Computed values

| Compound | Theory | Remark | Thermodynamic threshold (T = 0 K) [eV] |
|---|---|---|---|
| gas-phase dissociative electron attachment e⁻ + NbMe → Nb + CH3⁻ | ωB97M-V//ωB97X-D3(BJ) | not checked against measurements | 2.47 |
| reaction SnCl(NH2)2(g) + e⁻ → Sn(NH2)2(g) + Cl⁻(g) | ωB97M-V//ωB97X-D3(BJ) | not checked against measurements | -1.52 |
| electron-induced heterolytic cleavage RuCl4 → RuCl3⁺ + Cl⁻ in the gas phase | ωB97M-V//ωB97X-D3(BJ) | not checked against measurements; a ground state's spin is unsure | 8.51 |
| gas-phase ion-pair formation e⁻ + InMe2(NHtBu) → InMe2⁻ + NHtBu⁺ (rearranged) + e⁻ | ωB97M-V//ωB97X-D3(BJ) | not checked against measurements | 6.72 |
| the gas-phase dissociative electron attachment e⁻ + WBr3 → WBr2⁻ + Br | B2GP-PLYP-D3(BJ)//ωB97X-D3(BJ) | not checked against measurements; a ground state's spin is unsure | 1.97 |
| the gas-phase dissociative ionization e⁻ + ZrOCl → ZrO + Cl⁺ + 2 e⁻ | CCSD(T)//ωB97X-D3(BJ) | not checked against measurements; some of this molecule's thresholds have a large triples correction; a ground state's spin is unsure | 17.63 |
| the gas-phase dissociative electron attachment e⁻ + Mo(iPrCp)2H2 → Mo(iPrCp)H2 + iPrCp⁻ | r2SCAN-D4//ωB97X-D3(BJ) | not checked against measurements | 3.14 |
| the gas-phase dissociative electron attachment e⁻ + AlH(SiH3) → AlH + SiH3⁻ | B2GP-PLYP-D3(BJ)//ωB97X-D3(BJ) | not checked against measurements | 0.31 |